{"formula": "Ru(0001), with a full layer of H in fcc hollows", "case": "reaction MoOCl4 → MoOCl3* + Cl*, 1.01 nm² cell", "xc": "rev-vdW-DF2//r2SCAN+rVV10", "remark": "r2SCAN+rVV10 missed its lab check on barriers; crowded by its periodic images; the adsorbed molecule is an ion; the saddle may be that of another motion", "activation barrier (from the adsorbed state) [eV]": 0.74}
{"formula": "amorphous SiO2 surface with an OH density of 4.1 nm⁻²", "case": "reaction O-H* + NiCp2 → O-Ni(C5H5)* + CpH (NiCp2 = bis(cyclopentadienyl)nickel) at a full inhibitor layer of (dimethylamino)trimethylsilane (bound by SiMe3(NMe2) + H* → SiC3H9* + C2H7N; 2.8 per nm²), less one molecule per cell,, surface cell area 1.45 nm²", "xc": "r2SCAN+rVV10", "remark": "not checked against measurements; one patch of a glass that a learned potential made; the slab has a lower form", "transition-state energy (relative to the separated reactants) [eV]": 0.57, "activation barrier (from the adsorbed state) [eV]": 1.25, "shift of the transition-state energy by the inhibitor (inhibited less uninhibited surface, each at its best site) [eV]": 0.36, "reaction energy (from the separated reactants to the adsorbed products) [eV]": -0.25, "reaction energy (from the separated reactants to the separated products) [eV]": 0.69}
{"formula": "amorphous Al2O3 with 7.2 OH per nm²", "case": "MoCl5 adsorbed on a full inhibitor layer of octylphosphonic acid (bound by OctPO3H2 → OctPO3H2*; 4.5 per nm²), less one molecule per cell,, 1.11 nm² cell, gas at 10 Pa", "xc": "transition-state theory on r2SCAN+rVV10", "remark": "not checked against measurements; one patch of a glass that a learned potential made; the reference layer relaxed to a lower form; the slab has a lower form; with estimated vibrations", "log10 of the equilibrium fractional coverage by the intact molecule, ignoring reactions (400 °C)": -5.6}
{"formula": "bare W(110)", "case": "W(CO)6 adsorbed on a full inhibitor layer of aniline (bound by aniline → C6H6N* + ½ H2; 2.7 per nm²), 1.48 nm² cell", "xc": "optB88-vdW//r2SCAN+rVV10", "remark": "not checked against measurements", "molecular adsorption energy (negative if bound) [eV]": -0.71}